Computed values

We ran PBEsol on a (110) film of PtNiGeSi (film thickness ca. 7 Å, Miller indices {110} in the underlying tetragonal lattice, V substitution at the outermost Ge positions) and found that its average DOS within approximately ±0.2 eV of the Fermi level is 0.834 states/eV per atom, its spin polarisation near the Fermi level is 27.00 % and its max. atomic spin moment m_s is 0.964 μB.

When a tetragonal Ba122(101) slab (I4/mmm) (3.8-Å-thick slab) is calculated with r2SCAN+rVV10 (remark: doubtful), the average DOS within approximately ±0.2 eV of the Fermi level is 0.735 states/eV per atom.